Computed values

| Crystal | Symmetry | Case | Theory | Remark | Result |
|---|---|---|---|---|---|
| Ag2WS4 | I-42m | - | r2SCAN+rVV10 | - | ΔEf -0.41 eV atom⁻¹ |
| I6KLaNa2 | #146 | +1% equibiaxial strain in (0001) | DFT (PBEsol) | - | mean atomic volume 42.4 Å3/atom |
| Ba3Bi2O5Se | P4/mmm | on the lattice of Ba3In2O5Se | GW (G₀W₀@HSE06) | - | calculated lowest direct bandgap 2.346 eV |
| NiPPd | #189 | - | TPSS | doubtful: it includes the strain energy of another functional's geometry | ΔEf -0.46 eV atom⁻¹ |
| As2Ga7Sb5 | #160 | - | PET-OMAD-S+D3(BJ) (machine-learned potential) | without LO-TO splitting | highest phonon wavenumber at q = 0 (without LO–TO splitting) 256 cm^-1 |
| Al3CuPtRh | #139 | - | DFT (PBEsol) | - | ΔEf -0.75 eV atom⁻¹ |
| GeLaNO2 | #74 | - | TASK | doubtful | directional harmonic mean hole mass ⟨1/mh*⟩⁻¹ 0.910 m_e |
| Ga2S2Te | #9 | uniaxially strained by +1.5% along [100] | PET-MAD-S 1.6 (machine-learned potential) | - | total energy per atom referenced to zero strain 1.037 meV/atom; uniaxial stress (+ tensile, − compressive) 0.802 GPa |
| H4La4S2SeTe | #12 | - | r2SCAN meta-GGA | - | ρ_calc 5.813 g/cm³; mean NN distance 2.609 Å; lattice parameter a 17.61 Å; lattice parameter b 4.121 Å; c 7.150 Å; conventional unit-cell parameter β 113.9 deg |
| AlGaI8Li2 | #5 | - | DFT (PBEsol) | doubtful: it relaxed to a cell whose proportions differ from the given one's by over 8% | longitudinal wave velocity of the polycrystalline aggregate 1.634 km/s; S-wave velocity of the polycrystalline material 0.923 km/s; ΘD (elastic) 90.13 K |
| MnPd2In | Fm-3m | at 2.5 GPa | PET-OMat-S (machine-learned potential) | - | mean atomic volume 16.2 Å3/atom |
| CuPd2Zn | #225 | - | DFT-LDA | - | average DOS within approximately ±0.2 eV of the Fermi level 0.173 states/eV per atom; average Fermi velocity 9.568 10⁵ m/s |